Simulation summary

According to WC, In2Pt (space group Fm-3m) has a ΔHf of -0.47 eV/atom.

At the DFT-PBEsol level, MoZrN2 (space group P4/nmm) shows a ΔHf of -1.09 eV/atom.

At the PW91 level, ordered Sc0.5Al0.5N (space group R-3m) (remark: doubtful: it includes the strain energy of another functional's geometry) shows a ΔHf of -1.80 eV/atom.

At the revTPSS level, Al4Ni3Co (space group Im-3m) (remark: doubtful: it includes the strain energy of another functional's geometry) shows a ΔHf of -0.64 eV/atom.

According to DFT-PBEsol, AlIn2P3 (space group I-4m2) has a ΔHf of -0.32 eV/atom.

According to WC, SnAgSc (space group F-43m) (remark: doubtful: it includes the strain energy of another functional's geometry) has a ΔHf of -0.51 eV/atom.

At the DFT-PBEsol level, ordered AlAs0.5P0.5 (space group R-3m) shows a ΔHf of -0.30 eV/atom.

At the DFT-PBE level, ordered Na0.25Li0.75H (space group Pm-3m) shows a ΔHf of -0.31 eV/atom.

According to DFT-PBE, Cs3KBr4 (space group Pm-3m) has a ΔHf of -1.86 eV/atom.

When NaN3 (R-3m) is measured, the formation enthalpy is 5.186 kcal/mol. At the PET-OMat-S (machine-learned potential) level, sodium azide (NaN3) (space group C2/m) shows a ΔHf of -0.20 eV/atom.

At the PBE+D3(BJ) level, ordered HgTe0.25Se0.75 (space group P-43m) shows a ΔHf of -0.20 eV/atom.

At the PET-OMAD-S (machine-learned potential) level, Mg2HgSeTe2 (space group I-4m2) shows a ΔHf of -0.70 eV/atom.

At the PET-OMat-S+D3(BJ) (machine-learned potential) level, Sc4C3 (space group R-3m) shows a ΔHf of -0.38 eV/atom.

At the PET-OMat-S+D3(BJ) (machine-learned potential) level, YScN2 (space group R3m) shows a ΔHf of -1.65 eV/atom.

At the PET-OMat-S (machine-learned potential) level, Ga2Al2P3As (space group P3m1) shows a ΔHf of -0.48 eV/atom.

According to DFT-PBEsol, Ta2ScYO8 (space group P2) has a ΔHf of -3.31 eV/atom.